We ran HISS on the Ba_Hf–H_i complex in monoclinic HfO2 (spin magnetic moments of 1 and 0 μB in charge states 0 and -1, respectively, metastable in charge state -1) (remark: one charge is never the lowest (negative U); the host also self-traps holes; from an extrapolated curve; such barriers missed their lab check, and real ones can be far lower) and found that its classical barrier to hole trapping by the defect in charge state -1, from configuration-coordinate curves is 0.06 eV.